Calculated properties

- TaS₂, sheet: vdW-DF-C09 electron work function 5.19 eV
- ZrNbS₂Te₂, sheet, +1.2% in-plane biaxial strain: DFT (r2SCAN) electron work function 4.91 eV